Calculated properties

* Si(100)-(2×1) surface with every surface dimer terminated by one Cl per atom, etch step (*Si)2(*SiCl)SiCl + HCl(g) → (*Si)2SiCl2 + *SiHCl (HCl breaking the Si-Si dimer bond), cell area 1.18 nm²: r²SCAN+rVV10 ZPVE correction to the activation barrier from the adsorbed state -0.04 eV, ZPE(TS) − ZPE(separated reactants) -0.02 eV, ZPE contribution to the adsorption energy of the unreacted adsorbed state 0.02 eV, ZPVE correction to ΔE$_{rxn}$ (product relative to separated reactants) 0.07 eV
* clean (111) surface of iridium, surface Ir atom (bonded to 9 Ir, and to Cl of the adsorbate; level with the adsorbate-free surface's top heavy atom; one of 4 alike) beside reacted SiMe2Cl2 (split into C2H6ClSi (on Ir) and Cl (on Ir)), adsorbed at an areal density of 0.98/nm²: r²SCAN+rVV10 (remark: other products may be lower) smallest bond length d(Ir–Ir) 2.62 angstrom, length of the longest iridium–iridium bond 2.81 angstrom, Ir–Cl bond length to the adsorbate 2.51 angstrom